Simulation summary

## the reaction BHF2* → BF2* + H* on Ir(100)
harmonic transition-state theory on RPBE//rev-vdW-DF2 results
remark: no saddle, as the path falls straight to the products; a reactant or product has no intact minimum
log10(k$_{rev}$/s⁻¹) at 300 °C, per site at unit coverages: 4.3

## reaction RuCp2* → Ru(cyclo[CCHCHCHCH])(Cp)* + H* on Ru(0001)
harmonic transition-state theory on r2SCAN+rVV10//rev-vdW-DF2 results
remark: the same calculation in rev-vdW-DF2 missed its lab check on barriers; an adsorbate's ring lies on the surface, and has nearly left its metal
log10(k$_{rev}$/s⁻¹) at 300 °C, per site at unit coverages: -11.7

## reaction CO$_{2}$* → CO* + O* on Mo(321) precovered with 9.0 CO per nm², 1.11 nm² of surface per periodic cell
harmonic transition-state theory on r2SCAN+rVV10//rev-vdW-DF2 results
remark: the same calculation in rev-vdW-DF2 missed its lab check on clean surfaces' barriers; the surface itself rearranges; the layer rearranges into a lower form than its reference; the layer rearranges into a higher form than its reference, and a lower one may exist; the layer has a lower arrangement that the search missed; the barrier may be far too high, as the path may not begin at the reactant's lowest pose; the search may have missed a lower arrangement of the layer
log10(k$_{rev}$/s⁻¹) at 300 °C, per site at unit coverages: 1.2

## cleavage of SiH$_{4}$* into SiH$_{3}$* and H* on the (100) face of Co/Si-terminated CoSi predosed with 1.3 iPr-amd per square nanometre, 1.56 nm² cell, iPr-amd: N,N'-diisopropylacetamidinate
harmonic transition-state theory on rev-vdW-DF2 results
remark: this method missed its lab check on clean surfaces' barriers; the saddle has no imaginary mode on a rigid slab; the saddle is mainly another motion than the bond's breaking
log10(k$_{rev}$/s⁻¹) at 300 °C, per site at unit coverages: 8.2
log10 of the reactive sticking probability at 300 °C, assuming no blocking by the layer: 0.0

## the reaction Hf(cyclo[CCHCHCHCH])CpCl2* → HfCpCl2* + cyclo[CCHCHCHCH]* on Si-terminated HfSi(210) (axes b < c < a)
harmonic transition-state theory on rev-vdW-DF2 results
remark: this method missed its lab check on barriers; no saddle was found on the path
log10(k$_{rev}$/s⁻¹) at 300 °C, per site at unit coverages: 1.5

## the reaction MoI4* + SiI3* → MoI3* + SiI4* on Si-terminated hexagonal MoSi2(10-11)
harmonic transition-state theory on RPBE//rev-vdW-DF2 results
remark: the surface itself rearranges
log10(k$_{rev}$/s⁻¹) at 300 °C, per site at unit coverages: 3.9

## reaction H$_{2}$* → 2 H* on O-precovered (12.1 nm⁻²), Si-terminated tetragonal WSi$_{2}$(112), 1.24 nm² of surface per periodic cell
harmonic transition-state theory on r2SCAN+rVV10//rev-vdW-DF2 results
remark: the same calculation in rev-vdW-DF2 missed its lab check on clean surfaces' barriers; the surface itself rearranges; the layer rearranges into a higher form than its reference, and a lower one may exist; the barrier may be too high, as the path starts above the reactants' lowest state; may include a further rebuilding of the surface; the products may have a lower form, or attract
log10(k$_{rev}$/s⁻¹) at 300 °C, per site at unit coverages: 1.5

## Mo(N(CH$_{3}$)$_{2}$)4(NH$_{3}$)(ads) → Mo(N(CH$_{3}$)$_{2}$)4(ads) + NH$_{3}$(ads) on the Mo/N-terminated β-Mo$_{2}$N(001) surface
harmonic transition-state theory on RPBE//rev-vdW-DF2 results
remark: the program warned about an electronic state; the barrier may be far too high, as the path may not begin at the reactant's lowest pose; no saddle, as the path falls straight to the products; further bonds break past the saddle
log10(k$_{rev}$/s⁻¹) at 300 °C, per site at unit coverages: -2.0